DFT results

| Formula | Symmetry | Method | Result |
|---|---|---|---|
| RbV(SO4)2 | P-3 | r2SCAN+U | effective density of valence states at 300 K 6.3e+20 per cm³; distance to the next valence band of its spin 0.09 eV; distance to the valence top of the other spin 1.56 eV |
| Ca4Ce3PuN8 | R-3m | DFT-r2SCAN | effective density of valence states at 300 K 4e+19 per cm³; distance to the next valence band of its spin 0.03 eV; distance to the valence top of the other spin 0.75 eV |
| Mn(NH2SO3)2·4H2O | P21/c | r2SCAN+U+rVV10 | effective density of valence states at 300 K 3e+20 per cm³; distance to the next valence band of its spin 0.00 eV; distance to the valence top of the other spin 1.51 eV |
| Sr3CoPtO6 | C2/c | r2SCAN+U | effective density of valence states at 300 K 1e+20 per cm³; distance to the next valence band of its spin 0.09 eV; distance to the valence top of the other spin 0.21 eV |
| CaMo3O(PO4)3 | P21/m | r2SCAN+U | effective density of valence states at 300 K 3e+20 per cm³; distance to the next valence band of its spin 0.88 eV; distance to the valence top of the other spin 0.37 eV |
| BaV2F7 | P21/c | r2SCAN+U | effective density of valence states at 300 K 5.9e+20 per cm³; distance to the next valence band of its spin 0.00 eV |
| Rb2UCl5F | Cm | r2SCAN+U | effective density of valence states at 300 K 6.2e+20 per cm³; distance to the next valence band of its spin 0.08 eV; distance to the valence top of the other spin 1.79 eV |
| MgCd2PuO6 | R3 | DFT-r2SCAN | effective density of valence states at 300 K 9.4e+20 per cm³; distance to the next valence band of its spin 0.69 eV; distance to the valence top of the other spin 0.87 eV |
| ZnNiCrO(PO4)2 | Pnma | r2SCAN+U | effective density of valence states at 300 K 2.2e+20 per cm³; distance to the next valence band of its spin 0.00 eV; distance to the valence top of the other spin 0.45 eV |
| Sr2PuCl8 | C2/m | r2SCAN+rVV10 | effective density of valence states at 300 K 5.7e+19 per cm³; distance to the next valence band of its spin 0.13 eV; distance to the valence top of the other spin 0.27 eV |
| Gd2V2O7 | C2 | r2SCAN+U | effective density of valence states at 300 K 1.3e+20 per cm³; distance to the next valence band of its spin 0.04 eV; distance to the valence top of the other spin 2.59 eV |
| Li2CrV3O8 | C2/c | r2SCAN+U | effective density of valence states at 300 K 2.3e+20 per cm³; distance to the next valence band of its spin 0.04 eV; distance to the valence top of the other spin 0.89 eV |
| Li3AgPu2S6 | C2/m | DFT-r2SCAN | effective density of valence states at 300 K 3.8e+19 per cm³; distance to the next valence band of its spin 0.30 eV; distance to the valence top of the other spin 0.37 eV |
| SrPuO2Cl | P21/m | DFT-r2SCAN | effective density of valence states at 300 K 2.5e+21 per cm³; distance to the next valence band of its spin 0.00 eV |
| MgV2O4 | P1 | r2SCAN+U | effective density of valence states at 300 K 2.2e+20 per cm³; distance to the next valence band of its spin 0.13 eV; distance to the valence top of the other spin 0.14 eV |
| C22H16Cl4CuS18 | P-1 | r2SCAN+rVV10 | effective density of valence states at 300 K 6.1e+20 per cm³; distance to the next valence band of its spin 0.16 eV; distance to the valence top of the other spin 0.01 eV |
| KBaAmWO6 | F-43m | DFT-r2SCAN | effective density of valence states at 300 K 1.3e+20 per cm³; distance to the next valence band of its spin 0.00 eV; distance to the valence top of the other spin 2.19 eV |
| PbYbF6 | C2/m | DFT-r2SCAN | effective density of valence states at 300 K 4.5e+20 per cm³; distance to the next valence band of its spin 0.15 eV; distance to the valence top of the other spin 0.20 eV |
| GaSiSe | R-3m | r2SCAN+rVV10 | effective density of valence states at 300 K 1e+19 per cm³; distance to the next valence band 0.52 eV |
| CoSn2V3(PO4)6 | P1 | r2SCAN+U | effective density of valence states at 300 K 3.3e+20 per cm³; distance to the next valence band of its spin 0.11 eV; distance to the valence top of the other spin 0.29 eV |
| BaMnV2O8 | C2/m | r2SCAN+U | effective density of valence states at 300 K 2.1e+20 per cm³; distance to the next valence band of its spin 0.11 eV; distance to the valence top of the other spin 0.00 eV |
| MgInTiCl6 | Cc | r2SCAN+U+rVV10 | effective density of valence states at 300 K 3.1e+20 per cm³; distance to the next valence band of its spin 0.00 eV; distance to the valence top of the other spin 0.13 eV |
| rhombohedral GaMo4Se8 | - | DFT-r2SCAN | effective density of valence states at 300 K 5.4e+20 per cm³; distance to the next valence band of its spin 0.00 eV; distance to the valence top of the other spin 0.08 eV |
| Co2InSnO6 | R3 | r2SCAN+U | effective density of valence states at 300 K 4.2e+20 per cm³; distance to the next valence band of its spin 0.13 eV; distance to the valence top of the other spin 0.05 eV |
| Eu2BN2I | P21/m | DFT-r2SCAN | effective density of valence states at 300 K 1.8e+21 per cm³; distance to the next valence band of its spin 0.00 eV; distance to the valence top of the other spin 2.94 eV |
| ZnNb4Te8 | F-43m | r2SCAN+rVV10 | effective density of valence states at 300 K 2.6e+19 per cm³; distance to the next valence band of its spin 0.00 eV; distance to the valence top of the other spin 0.01 eV |
| C14H13CuN3OS | P-1 | r2SCAN+rVV10 | effective density of valence states at 300 K 1.7e+20 per cm³; distance to the next valence band of its spin 0.06 eV; distance to the valence top of the other spin 0.07 eV |
| LaCr4Am3O12 | Pm | r2SCAN+U | effective density of valence states at 300 K 1.3e+20 per cm³; distance to the next valence band of its spin 0.04 eV; distance to the valence top of the other spin 0.98 eV |
| CaCdMnF6 | P42nm | r2SCAN+U | effective density of valence states at 300 K 1.4e+21 per cm³; distance to the next valence band of its spin 0.00 eV; distance to the valence top of the other spin 2.54 eV |
| RbMnTiS3 | P-1 | DFT-r2SCAN | effective density of valence states at 300 K 5e+20 per cm³; distance to the next valence band of its spin 0.07 eV; distance to the valence top of the other spin 0.05 eV |
| BaCrPuN4 | P-1 | DFT-r2SCAN | effective density of valence states at 300 K 1.4e+20 per cm³; distance to the next valence band of its spin 0.02 eV; distance to the valence top of the other spin 0.51 eV |
| MnPdAsO6 | C2/c | r2SCAN+U | effective density of valence states at 300 K 9e+19 per cm³; distance to the next valence band of its spin 0.04 eV; distance to the valence top of the other spin 0.23 eV |